Within LDA, Pt5NiP (P4/mmm, #123) is found to have a density of states within about 0.4 eV of the Fermi level of 1.042 states/eV per atom and a largest spin moment on one atom of 0.749 μB.
V2Pt2Se5Te3 (P3m1, #156) was studied in LDA, where its density of states within about 0.4 eV of the Fermi level equals 0.617 states/eV per atom, its spin polarisation near the Fermi level equals 65.28 % and its largest spin moment on one atom equals 1.589 μB.
ZrMo3S2Te6 (P3m1, #156) was studied in MS-PBEl, where its density of states within about 0.4 eV of the Fermi level equals 0.361 states/eV per atom.
Sc3CoRh2Pt6 (C2/m, #12) (-3.6% biaxial strain in the (001) plane, other dimensions held) was studied in BEEF-vdW, where its density of states within about 0.4 eV of the Fermi level equals 0.795 states/eV per atom, its spin polarisation near the Fermi level equals -14.35 % and its largest spin moment on one atom equals 1.424 μB.
Cd5HgO6 (C2/m) (+1.6% biaxial strain in the (001) plane) was studied in PBEsol, where its density of states within about 0.4 eV of the Fermi level equals 0.298 states/eV per atom, its energy relative to the unstrained cell equals 3.590 meV/atom and its mean in-plane stress, positive in tension equals 2.761 GPa.
SrFeN2 (Cmce, #64) (+2.25% biaxial strain in the (100) plane, other dimensions held) was studied in r²SCAN, where its density of states within about 0.4 eV of the Fermi level equals 0.611 states/eV per atom, its energy relative to the unstrained cell equals 10.13 meV/atom and its mean in-plane stress, positive in tension equals 4.951 GPa.
Within BEEF-vdW, Ge13C (I-4m2, #119) is found to have a density of states within about 0.4 eV of the Fermi level of 0.089 states/eV per atom.
Within r²SCAN, C16H4Cl4Bi4 (P-1) is found to have a density of states within about 0.4 eV of the Fermi level of 0.066 states/eV per atom.
Within HSE06, CuPdAu2In (P3m1) is found to have a density of states within about 0.4 eV of the Fermi level of 0.291 states/eV per atom.
Within GAM, β-NbPt3 (-3.6% biaxial strain in the (010) plane) is found to have a density of states within about 0.4 eV of the Fermi level of 0.542 states/eV per atom.
Fe14AlGa (Cmmm, #65) was studied in GAM, where its density of states within about 0.4 eV of the Fermi level equals 0.705 states/eV per atom, its spin polarisation near the Fermi level equals -48.88 % and its largest spin moment on one atom equals 2.642 μB.
Ti4ZnRh (P4/nmm, #129) (at 8 GPa) was studied in BEEF-vdW, where its density of states within about 0.4 eV of the Fermi level equals 0.725 states/eV per atom.
Within BEEF-vdW, Pt2NiAgCo8 (P2/m, #10) is found to have a density of states within about 0.4 eV of the Fermi level of 1.061 states/eV per atom, a spin polarisation near the Fermi level of -69.60 % and a largest spin moment on one atom of 1.743 μB.
Within r²SCAN+rVV10, Fe3Pd2Ni (Imma, #74) is found to have a density of states within about 0.4 eV of the Fermi level of 0.630 states/eV per atom, a spin polarisation near the Fermi level of -59.14 % and a largest spin moment on one atom of 3.214 μB.
Within TPSS, SrCaNi8Sn4 (I422, #97) is found to have a density of states within about 0.4 eV of the Fermi level of 0.729 states/eV per atom.
Within rev-vdW-DF2, ZnS2C2Se6F6 (R-3) is found to have a density of states within about 0.4 eV of the Fermi level of 0.133 states/eV per atom.
Ag4Cu5Al3 (P3m1, #156) was studied in HSE06, where its density of states within about 0.4 eV of the Fermi level equals 0.221 states/eV per atom.
Sr2HfZrP4 (P2/m, #10) (P2/m order with 46% unlike pairs) was studied in GAM, where its density of states within about 0.4 eV of the Fermi level equals 0.137 states/eV per atom.
MnFe8Pt2Pd (Amm2, #38) (+6.75% shear strain between [001] and [010]) was studied in PBEsol (remark: not the ground state; doubtful: the cells may differ in a second way, such as a distortion that only some of them made, so their differences needn't come from the stated change), where its density of states within about 0.4 eV of the Fermi level equals 1.181 states/eV per atom.
FeCuGe (Cmcm, #63) (on the lattice of FeCuSi) was studied in HSE06, where its density of states within about 0.4 eV of the Fermi level equals 0.245 states/eV per atom and its largest spin moment on one atom equals 2.880 μB.
Within v2-sregTM, TaIr (Pmma, #51) is found to have a density of states within about 0.4 eV of the Fermi level of 0.762 states/eV per atom.
Mn5Al6 (Immm) was studied in HSE06, where its density of states within about 0.4 eV of the Fermi level equals 0.283 states/eV per atom, its spin polarisation near the Fermi level equals -35.97 % and its largest spin moment on one atom equals 3.942 μB.
VMoB3 (Amm2) (Amm2 order with 56% unlike pairs) was studied in HSE06, where its density of states within about 0.4 eV of the Fermi level equals 0.289 states/eV per atom.
Within HISS, MgCdScN (P2/m, #10) is found to have a density of states within about 0.4 eV of the Fermi level of 0.265 states/eV per atom.